crystal & symmetry & method & remark & enthalpy of formation [eV per atom] \\
\hline
TiSnS$_{4}$ & Imma & LAK & doubtful: it includes the strain energy of another functional's geometry & -0.94 \\
Ba$_{2}$AlPSe$_{6}$ & P4/mmm & PET-OMat-S (machine-learned potential) & - & -0.87 \\